Simulation summary

Crystal; Space group; Case; Functional; Remark; ε(2+/+) − Ev [eV]; Ec − ε(2+/+) [eV]
RhGeTe; Pbca; V_Te center; r2SCAN with HSE06 band edges; further charges may be stable; 0.34; 0.32